{"compound": "Zn2SSe", "space_group": "R3m", "system": "at 1.5 GPa", "method": "HSE06@PBE", "calculated Eg [eV]": 2.61}
{"compound": "La2SbSe", "space_group": "Fd-3m", "method": "LDA (VWN)", "calculated Eg [eV]": 0.00}